Q: What does HSE06 on r2SCAN geometries give for a Ga atom (bonded to 4 O; 3.54 Å from the defect) at an O vacancy holding one H (charge +1; as H on metal; the missing O was bonded to 3 In and 1 Zn; nearest metals Zn at 1.9 Å, In at 2.0 Å, In at 2.4 Å, In at 2.4 Å and Ga at 3.5 Å) in glassy InGaZnO4 (remark: such values missed their lab check; a learned potential made the glass)?
A: The C_Q (e²qQ/h) of ⁷¹Ga is -14.1 MHz.

Task: estimate the LAK on r2SCAN geometries result for a Ga atom (bonded to 5 O; to 6 O without the defect; 2.13 Å from the defect) at an O vacancy holding one H (charge +1; as H on metal; the missing O was bonded to 4 Ga; nearest metals Ga at 1.8 Å, Ga at 2.1 Å, Ga at 2.2 Å, Ga at 2.3 Å and Ga at 3.4 Å) in glassy Ga2O3 (remark: such values missed their lab check; a learned potential made the glass).
Answer: C_Q (e²qQ/h) of ⁷¹Ga -19.9 MHz

Q: What does r2SCAN with semicore states give for a Ga atom (bonded to 4 O at 1.83 to 1.89 Å) in amorphous 4:2:3 indium-gallium-zinc oxide (quenched structure 2, no defects) (remark: such values missed their lab check; a learned potential made the glass)?
A: The C_Q (e²qQ/h) of ⁷¹Ga is -16.9 MHz.

Task: estimate the DFT (r2SCAN) result for a Ga atom (bonded to 5 O at 1.89 to 2.15 Å) in amorphous 10:1:1 indium-gallium-zinc oxide (quenched structure 2, no defects) (remark: such values missed their lab check; a learned potential made the glass).
Answer: C_Q (e²qQ/h) of ⁷¹Ga 15.2 MHz and asymmetry parameter η of the electric field gradient tensor 0.42

Task: estimate the LAK on r2SCAN geometries result for a Ga atom (bonded to 4 O; 3.94 Å from the defect) at interstitial H (charge -1; as a hydroxyl; nearest metals Zn at 2.2 Å, Ga at 2.5 Å, Ga at 2.7 Å, In at 2.8 Å and Ga at 3.0 Å) in amorphous In-Ga-Zn oxide (In:Ga:Zn = 1:3:2) (remark: such values missed their lab check; a learned potential made the glass; it may ionize in a larger cell; metals trap two of the electrons, and in HSE06 such forms are almost never as stable as charge +1; includes a lasting rearrangement of the glass).
Answer: C_Q (e²qQ/h) of ⁷¹Ga -12.2 MHz

Task: estimate the HSE06 on r2SCAN geometries result for a Ga atom (bonded to 4 O; 3.95 Å from the defect) at an O vacancy (charge +2; the missing O was bonded to 2 In and 2 Zn; nearest metals In at 2.2 Å, Zn at 2.2 Å, Zn at 2.2 Å, In at 2.3 Å and Zn at 3.6 Å) in amorphous 5:1:6 indium-gallium-zinc oxide (remark: such values missed their lab check; a learned potential made the glass; includes a lasting rearrangement of the glass).
Answer: C_Q (e²qQ/h) of ⁷¹Ga 20.0 MHz

Task: estimate the LAK on r2SCAN geometries result for a Ga atom (with a share of the trapped electrons; neighbours O at 1.85, 1.88 and 1.93 Å; nearest metal In at 2.56 Å; 4.25 Å from the defect) at interstitial H (charge -1; as a hydroxyl; nearest metals In at 2.7 Å, In at 2.7 Å, In at 2.7 Å, Ga at 2.8 Å and In at 3.2 Å) in amorphous indium-gallium oxide (3:1 In:Ga) (remark: such values missed their lab check; a learned potential made the glass; metals trap two of the electrons, and in HSE06 such forms are almost never as stable as charge +1; includes a lasting rearrangement of the glass).
Answer: C_Q (e²qQ/h) of ⁷¹Ga -14.0 MHz and asymmetry parameter η of the electric field gradient tensor 0.45

Task: estimate the DFT (r2SCAN) result for a Ga atom (bonded to 4 O; 3.67 Å from the defect) at an O vacancy (charge 0; the missing O was bonded to 2 Ga and 1 Zn; nearest metals Zn at 1.6 Å, Ga at 1.6 Å, Ga at 1.6 Å, Ga at 3.1 Å and Ga at 3.3 Å) in amorphous In-Ga-Zn oxide (In:Ga:Zn = 1:2:1) (remark: such values missed their lab check; a learned potential made the glass; the sign means little, as η is near 1).
Answer: C_Q (e²qQ/h) of ⁷¹Ga 21.5 MHz and asymmetry parameter η of the electric field gradient tensor 0.90

Q: What does LAK on r2SCAN geometries give for a Ga atom (bonded to 4 O at 1.84 to 1.97 Å) in amorphous 2:1:2 indium-gallium-zinc oxide (quenched structure 3, no defects) (remark: such values missed their lab check; a learned potential made the glass)?
A: The C_Q (e²qQ/h) of ⁷¹Ga is 28.0 MHz.

Task: estimate the LAK on r2SCAN geometries result for a Ga atom (bonded to 5 O at 1.88 to 2.11 Å) in amorphous 4:1:1 indium-gallium-zinc oxide (quenched structure 3, no defects) (remark: such values missed their lab check; a learned potential made the glass; the sign means little, as η is near 1).
Answer: C_Q (e²qQ/h) of ⁷¹Ga -6.2 MHz

Task: estimate the DFT (r2SCAN) result for a Ga atom (neighbours O at 1.83, 1.88 and 1.95 Å; H at 1.57 and 1.98 Å; nearest metal Zn at 3.02 Å; 1.57 Å from the defect) at an O vacancy holding two H (charge 0; as two H on metals; the missing O was bonded to 3 Ga; nearest metals Ga at 1.8 Å, Ga at 2.0 Å, Ga at 2.4 Å, Ga at 2.8 Å and Zn at 3.2 Å) in amorphous In-Ga-Zn oxide (In:Ga:Zn = 1:4:1) (remark: such values missed their lab check; a learned potential made the glass).
Answer: C_Q (e²qQ/h) of ⁷¹Ga -19.5 MHz and asymmetry parameter η of the electric field gradient tensor 0.80

Task: estimate the DFT (r2SCAN) result for a Ga atom (bonded to 5 O; 3.34 Å from the defect) at interstitial H (charge -1; as H on metal; nearest metals In at 1.8 Å, In at 2.1 Å, Ga at 3.3 Å, Zn at 3.4 Å and In at 3.6 Å) in amorphous In-Ga-Zn oxide (In:Ga:Zn = 2:2:1) (remark: such values missed their lab check; a learned potential made the glass; usually not the lowest form at this charge).
Answer: C_Q (e²qQ/h) of ⁷¹Ga -15.9 MHz and asymmetry parameter η of the electric field gradient tensor 0.40

Task: estimate the DFT (r2SCAN) result for a Ga atom (bonded to 4 O; to 5 O without the defect; 2.32 Å from the defect) at an O vacancy holding two H (charge +2; as one H on metal and a hydroxyl; the missing O was bonded to 2 Ga and 2 Zn; nearest metals Ga at 1.8 Å, Zn at 2.2 Å, Ga at 2.3 Å, Zn at 2.5 Å and Ga at 3.2 Å) in amorphous gallium-zinc oxide (5:1 Ga:Zn) (remark: such values missed their lab check; a learned potential made the glass).
Answer: C_Q (e²qQ/h) of ⁷¹Ga 26.6 MHz and asymmetry parameter η of the electric field gradient tensor 0.45

Q: What does HSE06 on r2SCAN geometries give for a Ga atom (neighbours O at 1.81, 1.81, 1.83 and 1.88 Å; nearest metal Zn at 2.93 Å; 2.37 Å from the defect) at interstitial H (charge +1; as a hydroxyl; nearest metals Ga at 2.4 Å, Ga at 2.5 Å, Ga at 2.5 Å, Zn at 2.6 Å and Zn at 2.7 Å) in amorphous gallium-zinc oxide (1:1 Ga:Zn) (remark: such values missed their lab check; a learned potential made the glass)?
A: The C_Q (e²qQ/h) of ⁷¹Ga is 16.1 MHz and the asymmetry parameter η of the electric field gradient tensor is 0.73.

Task: estimate the LAK on r2SCAN geometries result for a Ga atom (bonded to 4 O; to 5 O without the defect; 2.72 Å from the defect) at an O vacancy (charge 0; the missing O was bonded to 1 In and 3 Ga; nearest metals In at 1.5 Å, Ga at 1.6 Å, Ga at 2.7 Å, Ga at 2.7 Å and Ga at 3.1 Å) in amorphous indium-gallium oxide (1:1 In:Ga) (remark: such values missed their lab check; a learned potential made the glass; includes a lasting rearrangement of the glass; the sign means little, as η is near 1).
Answer: C_Q (e²qQ/h) of ⁷¹Ga 15.2 MHz

Q: What does LAK on r2SCAN geometries give for a Ga atom (bonded to 5 O; 3.41 Å from the defect) at an O vacancy holding one H (charge -1; as H on metal; the missing O was bonded to 3 Ga; nearest metals Ga at 1.6 Å, In at 1.8 Å, Ga at 2.1 Å, Ga at 3.1 Å and Ga at 3.4 Å) in amorphous indium-gallium oxide (1:5 In:Ga) (remark: such values missed their lab check; a learned potential made the glass; metals trap two of the electrons, and in HSE06 such forms are almost never as stable as charge +1)?
A: The C_Q (e²qQ/h) of ⁷¹Ga is 12.5 MHz.